compound & case & theory & remark & result \\
\hline
aqueous cleavage of the Si-N bond of Si(NH2)3-NH2 (a cluster model of silicon nitride) by HO2⁻ (keeping its O-O bond) & microsolvated by 3 extra waters, 1 mol/L etchant, associative route & r²SCAN-D4/SMD//B3LYP-D4 & this method missed its lab check; ωB97M-V's Si-N barriers are far below those from measured etch rates & Gibbs free energy barrier at 25 °C (largest rise from the reactants or any preceding minimum) 43.6 kJ mol⁻¹; lg(k/s⁻¹) per bond from Eyring theory at 25 °C and c(etchant) = 1 mol/L 5.1 \\
cleavage of the Ge–O bond by HBr in water for the Ge(OH)$_3$-OGe(OH)$_3$ cluster model of GeO$_2$ & 3 additional explicit water molecules, 1 M preassociated etchant, associative pathway & PBE0-D3(BJ)/SMD//B3LYP-D4 & this method missed its lab check & Gibbs free energy barrier at 25 °C (largest rise from the reactants or any preceding minimum) 45.1 kJ mol⁻¹; log₁₀(k$_{TST}$/s⁻¹) per bond (25 °C, [preassociated etchant] = 1 M) 4.9 \\
aqueous cleavage of the Si-O bond of Si(OH)-O at a corner of the cube Si8O12, whose other corners bear H (a cluster model of SiO2) by OH⁻ & microsolvated by 3 extra waters, 1 mol/L etchant, associative route & ωB97M-V/SMD//B3LYP-D4 & this method missed its lab check & Gibbs free energy barrier at 25 °C (largest rise from the reactants or any preceding minimum) 68.0 kJ mol⁻¹; lg(k/s⁻¹) per bond from Eyring theory at 25 °C and c(etchant) = 1 mol/L 0.9; log_10 of the per-bond second-order Eyring rate constant (M⁻¹ s⁻¹) at 25 °C in the dilute limit 4.5 \\
Si-N bond breaking by aqueous NH$_4$⁺/HF$_2$⁻ etchant in the Si nitride model cluster Si(NHSiH$_3$)$_2$(OH)-NHSiH$_3$ & 3 additional explicit water molecules, 1 M preassociated etchant, associative pathway & ωB97M-V/SMD//B3LYP-D4 & this method missed its lab check; ωB97M-V's Si-N barriers are far below those from measured etch rates & Gibbs free energy barrier at 25 °C (largest rise from the reactants or any preceding minimum) 57.2 kJ mol⁻¹; log₁₀(k$_{TST}$/s⁻¹) per bond (25 °C, [preassociated etchant] = 1 M) 2.8 \\
cleavage of the Zr–O bond by H$_3$PO$_4$ in water for the ZrF$_3$-OZr(OH)$_3$ cluster model of ZrO$_2$ & 3 extra explicit H2O, [etchant] = 1 M, incoming ligand coordinates to the metal first & LC-ωPBE-D3(BJ)/SMD//B3LYP-D4 & this method missed its lab check; the metal has fewer neighbors than in many solids, so may react far more easily than its film; the metal may hold too few waters; ωB97M-V's barriers on metals are below measured ones; forms with a further bridge, which can be much lower, were left out & Gibbs free energy barrier at 25 °C (largest rise from the reactants or any preceding minimum) 61.5 kJ mol⁻¹; lg(k/s⁻¹) per bond from Eyring theory at 25 °C and c(etchant) = 1 mol/L 2.0 \\
Si(OSiH$_3$)(OH)$_2$–OSiH$_3$ + H2O (aqueous Si–O cleavage assisted by HF, SiO$_2$ cluster model) & microsolvated by 3 extra waters, 1 mol/L etchant, associative route & r²SCAN-D4/SMD//B3LYP-D4 & this method missed its lab check & Gibbs free energy barrier at 25 °C (largest rise from the reactants or any preceding minimum) 83.1 kJ mol⁻¹; lg(k/s⁻¹) per bond from Eyring theory at 25 °C and c(etchant) = 1 mol/L -1.8 \\
the aqueous cleavage of the Ta-O bond of TaO(OH)2-OTaO(OH)2 (a cluster model of Ta2O5) by HF & 3 further explicit waters, etchant at 1 mol/L, an alternative to the lowest path found, a path on which the metal first binds the new group & LC-ωPBE-D3(BJ)/SMD//B3LYP-D4 & this method missed its lab check; the metal has fewer neighbors than in many solids, so may react far more easily than its film; the metal may hold too few waters; ωB97M-V's barriers on metals are below measured ones; forms with a further bridge, which can be much lower, were left out & Gibbs free energy barrier at 25 °C (largest rise from the reactants or any preceding minimum) 99.1 kJ mol⁻¹ \\
the aqueous cleavage of the Si-Si bond of SiH(SiH3)F-SiH3 (a cluster model of silicon) by OH⁻ & 3 further explicit waters, etchant at 1 mol/L, associative path & ωB97M-V/C-PCM//B3LYP-D4 & this method missed its lab check; rough, as its top isn't a saddle & Gibbs free energy barrier at 25 °C (largest rise from the reactants or any preceding minimum) 36.3 kJ mol⁻¹; lg(k/s⁻¹) per bond from Eyring theory at 25 °C and c(etchant) = 1 mol/L 6.4 \\
wet-etch step in which aqueous HF$_2$⁻ breaks the Si(OH)-Si dimer backbond of the H-capped Si9 cage cut from Si(100) & microsolvated by 3 extra waters, 1 mol/L etchant, associative route & ωB97M-V/SMD//B3LYP-D4 & this method missed its lab check & Gibbs free energy barrier at 25 °C (largest rise from the reactants or any preceding minimum) 56.8 kJ mol⁻¹; lg(k/s⁻¹) per bond from Eyring theory at 25 °C and c(etchant) = 1 mol/L 2.8; log_10 of the per-bond second-order Eyring rate constant (M⁻¹ s⁻¹) at 25 °C in the dilute limit 2.8 \\
Si–O bond cleavage in the silicon oxynitride cluster model Si(NH$_2$)$_3$-OSiH$_3$ by H$_3$PO$_4$ in aqueous solution & microsolvated by 3 extra waters, 1 mol/L etchant, associative route & LC-ωPBE-D3(BJ)/SMD//B3LYP-D4 & this method missed its lab check; probably overstates the barrier, as another protonated group would leave first & Gibbs free energy barrier at 25 °C (largest rise from the reactants or any preceding minimum, including off-path minima) 124.2 kJ mol⁻¹; lg(k/s⁻¹) per bond from Eyring theory at 25 °C and c(etchant) = 1 mol/L -9.0 \\
the aqueous cleavage of the B-O bond of [B(OH)2(OOH)-OH]⁻ by H2O2 (keeping its O-O bond) & 3 further explicit waters, etchant at 1 mol/L, dissociative path & LC-ωPBE-D3(BJ)/SMD//B3LYP-D4 & this method missed its lab check & Gibbs free energy barrier at 25 °C (largest rise from the reactants or any preceding minimum) 73.6 kJ mol⁻¹; lg(k/s⁻¹) per bond from Eyring theory at 25 °C and c(etchant) = 1 mol/L -0.1 \\
oxidation by aqueous H$_2$O$_2$ of the Si–H bond in SiGe modeled as a Si(GeH$_3$)$_2$(SiH$_3$)–H cluster & 1 M etchant, +3 explicit H2O, multi-step oxidation & ωB97M-V/C-PCM//B3LYP-D4 & this method missed its lab check & Gibbs free energy barrier at 25 °C (largest rise from the reactants or any preceding minimum) 145.9 kJ mol⁻¹; lg(k/s⁻¹) per bond from Eyring theory at 25 °C and c(etchant) = 1 mol/L -12.8 \\
aqueous-phase Si–O bond scission by H2O, assisted by H$_3$PO$_4$, in the Si(OH)$_3$–OB(OH)$_2$ cluster model of borosilicate glass & microsolvated by 3 extra waters, 1 mol/L etchant, associative route & ωB97M-V/C-PCM//B3LYP-D4 & this method missed its lab check & Gibbs free energy barrier at 25 °C (largest rise from the reactants or any preceding minimum) 72.6 kJ mol⁻¹; lg(k/s⁻¹) per bond from Eyring theory at 25 °C and c(etchant) = 1 mol/L 0.1 \\
Si–O bond cleavage in Si(OH)$_2$F-OSiH$_3$ (a cluster model of SiO$_2$) by H$_2$O$_2$ in aqueous solution with the reagent's O–O bond left intact & microsolvated by 3 extra waters, 1 mol/L etchant, associative route & PBE0-D3(BJ)/SMD//B3LYP-D4 & this method missed its lab check & Gibbs free energy barrier at 25 °C (largest rise from the reactants or any preceding minimum) 78.8 kJ mol⁻¹; lg(k/s⁻¹) per bond from Eyring theory at 25 °C and c(etchant) = 1 mol/L -1.0 \\
Si nitride Si-N bond cleavage by OH⁻ (Si(NHSiH$_3$)F$_2$-NHSiH$_3$ cluster, aqueous phase) & 3 additional explicit H₂O, etchant at 1 mol L⁻¹, alternative pathway (associative) rather than the lowest found & r²SCAN-D4/SMD//B3LYP-D4 & this method missed its lab check; ωB97M-V's Si-N barriers are far below those from measured etch rates & Gibbs free energy barrier at 25 °C (largest rise from the reactants or any preceding minimum) 43.4 kJ mol⁻¹ \\
aqueous cleavage of the Si-O bond of Si(CH3)3-OSi(OH)3 (a cluster model of a silylated oxide or low-k film) by OH⁻ with N(CH3)4⁺ & 3 additional explicit water molecules, 1 M preassociated etchant, associative pathway & ωB97M-V/C-PCM//B3LYP-D4 & this method missed its lab check & Gibbs free energy barrier at 25 °C (largest rise from the reactants or any preceding minimum) 87.5 kJ mol⁻¹; log₁₀(k$_{TST}$/s⁻¹) per bond (25 °C, [preassociated etchant] = 1 M) -2.5 \\
the aqueous cleavage of the Ti-O bond of Ti(OH)3-OTi(OH)3 (a cluster model of TiO2) by F⁻ & 3 further explicit waters, etchant at 1 mol/L, a path on which the metal first binds the new group & ωB97M-V/C-PCM//B3LYP-D4 & this method missed its lab check; the metal has fewer neighbors than in many solids, so may react far more easily than its film; the metal may hold too few waters; ωB97M-V's barriers on metals are below measured ones; forms with a further bridge, which can be much lower, were left out & Gibbs free energy barrier at 25 °C (largest rise from the reactants or any preceding minimum) 46.5 kJ mol⁻¹; lg(k/s⁻¹) per bond from Eyring theory at 25 °C and c(etchant) = 1 mol/L 4.6 \\
oxidative attack of aqueous HO$_2$⁻ on the Si–H bond of SiHF$_2$-H & extra explicit H2O: 3, etchant: 1 mol/L, path: alternative to lowest found, mechanism: multistep oxidation & PBE0-D3(BJ)/SMD//B3LYP-D4 & this method missed its lab check; rough, as a constrained structure stands in for a saddle & Gibbs free energy barrier at 25 °C (largest rise from the reactants or any preceding minimum) 76.9 kJ mol⁻¹ \\
aqueous Si(OSiH$_3$)F$_2$-OSiH$_3$ + OH⁻ reaction (Si–O cleavage, SiO$_2$ cluster model) & microsolvated by 3 extra waters, 1 mol/L etchant, associative route & LC-ωPBE-D3(BJ)/SMD//B3LYP-D4 & this method missed its lab check & Gibbs free energy barrier at 25 °C (largest rise from the reactants or any preceding minimum) 68.1 kJ mol⁻¹; lg(k/s⁻¹) per bond from Eyring theory at 25 °C and c(etchant) = 1 mol/L 0.9 \\
the aqueous cleavage of the Si-N bond of Si(CH2SiH3)(OH)2-NHSiH3 (a cluster model of SiCN) by H3PO4 & 3 further explicit waters, etchant at 1 mol/L, associative path & r²SCAN-D4/SMD//B3LYP-D4 & this method missed its lab check; ωB97M-V's Si-N barriers are far below those from measured etch rates & Gibbs free energy barrier at 25 °C (largest rise from the reactants or any preceding minimum) 35.6 kJ mol⁻¹; lg(k/s⁻¹) per bond from Eyring theory at 25 °C and c(etchant) = 1 mol/L 6.6 \\
Si–H bond-breaking reaction of the model silicon cluster SiH(SiH$_3$)$_2$-H with water in the aqueous phase & microsolvated by 3 additional waters, in pure water, associative channel & LC-ωPBE-D3(BJ)/SMD//B3LYP-D4 & this method missed its lab check & Gibbs free energy barrier at 25 °C (largest rise from the reactants or any preceding minimum) 125.9 kJ mol⁻¹; log10 of the Eyring rate constant per bond (s⁻¹) in pure water at 25 °C -9.3 \\
rupture of the silicon-silicon bond of SiH$_2$-SiH$_2$ by the aqueous OH⁻ anion in the SiH$_2$(SiH$_2$)$_3$ ring used to model amorphous silicon & reactants plus 3 explicit H2O, etchant conc. 1 M, direct non-adduct route & PBE0-D3(BJ)/SMD//B3LYP-D4 & this method missed its lab check & Gibbs free energy barrier at 25 °C (largest rise from the reactants or any preceding minimum) 55.3 kJ mol⁻¹; lg(k/s⁻¹) per bond from Eyring theory at 25 °C and c(etchant) = 1 mol/L 3.1 \\
Si–Si scission by 2 HF(aq) in Si(SiH$_3$)$_2$(OH)-SiH$_3$ (Si cluster model) & 3 additional explicit water molecules, 1 M preassociated etchant, associative pathway & LC-ωPBE-D3(BJ)/SMD//B3LYP-D4 & this method missed its lab check & Gibbs free energy barrier at 25 °C (largest rise from the reactants or any preceding minimum) 122.0 kJ mol⁻¹; log₁₀(k$_{TST}$/s⁻¹) per bond (25 °C, [preassociated etchant] = 1 M) -8.6 \\
cleavage of the Si–O bond by HF in water for the Si(OSiH$_3$)$_2$(OH)-OH cluster model of SiO$_2$ & microsolvated by 3 extra waters, 1 mol/L etchant, associative route & PBE0-D3(BJ)/SMD//B3LYP-D4 & this method missed its lab check & Gibbs free energy barrier at 25 °C (largest rise from the reactants or any preceding minimum) 57.4 kJ mol⁻¹; lg(k/s⁻¹) per bond from Eyring theory at 25 °C and c(etchant) = 1 mol/L 2.7 \\
rupture of the Si–N linkage of Si(OH)$_3$–NH$_2$ (a molecular model of silicon nitride) on reaction with the F⁻ ion in water & microsolvated by 4 extra waters, 1 mol/L etchant, associative route & PBE0-D3(BJ)/SMD//B3LYP-D4 & this method missed its lab check; ωB97M-V's Si-N barriers are far below those from measured etch rates & Gibbs free energy barrier at 25 °C (largest rise from the reactants or any preceding minimum) 43.6 kJ mol⁻¹; lg(k/s⁻¹) per bond from Eyring theory at 25 °C and c(etchant) = 1 mol/L 5.2 \\
reaction SiH(GeH$_3$)$_2$-H + F⁻ (Si-H cleavage, aqueous, SiGe cluster model) & microsolvated by 3 extra waters, 1 mol/L etchant, associative route & ωB97M-V/SMD//B3LYP-D4 & this method missed its lab check & Gibbs free energy barrier at 25 °C (largest rise from the reactants or any preceding minimum) 122.3 kJ mol⁻¹; lg(k/s⁻¹) per bond from Eyring theory at 25 °C and c(etchant) = 1 mol/L -8.6; log_10 of the per-bond second-order Eyring rate constant (M⁻¹ s⁻¹) at 25 °C in the dilute limit -8.6 \\
aqueous cleavage of the Si-O bond of SiF3-OB(OH)3⁻ (a cluster model of borosilicate glass) by F⁻ & 3 additional explicit H₂O, etchant at 1 mol L⁻¹, alternative pathway (associative) rather than the lowest found & r²SCAN-D4/SMD//B3LYP-D4 & this method missed its lab check; continuum solvation is poor at so high a charge & Gibbs free energy barrier at 25 °C (largest rise from the reactants or any preceding minimum) 35.4 kJ mol⁻¹ \\
F⁻-assisted hydrolysis of the Si–N bond in the silicon nitride cluster model Si(NH$_2$)$_3$-NH$_2$ in aqueous solution & microsolvated by 3 extra waters, 1 mol/L etchant, associative route & r²SCAN-D4/SMD//B3LYP-D4 & this method missed its lab check; ωB97M-V's Si-N barriers are far below those from measured etch rates & Gibbs free energy barrier at 25 °C (largest rise from the reactants or any preceding minimum) 80.7 kJ mol⁻¹; lg(k/s⁻¹) per bond from Eyring theory at 25 °C and c(etchant) = 1 mol/L -1.3 \\
Si(OH)$_2$F–OSiH$_3$ + H2O (aqueous Si–O cleavage assisted by HF, SiO$_2$ cluster model) & microsolvated by 3 extra waters, 1 mol/L etchant, associative route & ωB97M-V/SMD//B3LYP-D4 & this method missed its lab check & Gibbs free energy barrier at 25 °C (largest rise from the reactants or any preceding minimum) 67.1 kJ mol⁻¹; lg(k/s⁻¹) per bond from Eyring theory at 25 °C and c(etchant) = 1 mol/L 1.0; log_10 of the per-bond second-order Eyring rate constant (M⁻¹ s⁻¹) at 25 °C in the dilute limit 1.0 \\
water attack on cluster-modeled SiO$_2$ (Si(OH)$_3$-OSi(OH)$_3$) with Si-O bond rupture in aqueous solution & in pure water, 3 extra waters treated explicitly, associative pathway other than the most favorable one found & PBE0-D3(BJ)/SMD//B3LYP-D4 & this method missed its lab check & Gibbs free energy barrier at 25 °C (largest rise from the reactants or any preceding minimum) 80.7 kJ mol⁻¹ \\
the aqueous cleavage of the Y-O bond of Y(OH)F(H2O)-OY(OH)2(H2O) (a cluster model of Y2O3) by acid hydrolysis with H3O⁺ & 3 further explicit waters, etchant at 1 mol/L, hydrolysis & ωB97M-V/SMD//B3LYP-D4 & this method missed its lab check; the metal has fewer neighbors than in many solids, so may react far more easily than its film; the metal may hold too few waters; ωB97M-V's barriers on metals are below measured ones; forms with a further bridge, which can be much lower, were left out & Gibbs free energy barrier at 25 °C (largest rise from the reactants or any preceding minimum) 44.0 kJ mol⁻¹; lg(k/s⁻¹) per bond from Eyring theory at 25 °C and c(etchant) = 1 mol/L 5.1 \\
the aqueous oxidation of the Ga-As bond of Ga(OH)2(H2O)-AsH2 (a cluster model of GaAs) by H2O2 & 3 further explicit waters, etchant at 1 mol/L, multistep oxidation & LC-ωPBE-D3(BJ)/SMD//B3LYP-D4 & this method missed its lab check; B3LYP-D4 and ωB97M-V disagree, so the saddle may be misplaced; the metal has fewer neighbors than in many solids, so may react far more easily than its film; the metal may hold too few waters; ωB97M-V's barriers on metals are below measured ones & Gibbs free energy barrier at 25 °C (largest rise from the reactants or any preceding minimum) 135.3 kJ mol⁻¹; lg(k/s⁻¹) per bond from Eyring theory at 25 °C and c(etchant) = 1 mol/L -10.9 \\